Al on Si's site with added H near the interface of nitrided SiO2 on the polar faces of 4H-SiC, 5.8 Å inside 4H-SiC at interface 1 with nitrided SiO2 (Si face, (0001)) by TASK (remark: one site in one model; shallow levels aren't counted) → stable charge state q at E_F = E_V (4H-SiC) 0.00 e, stable charge state at the CBM of 4H-SiC -2 e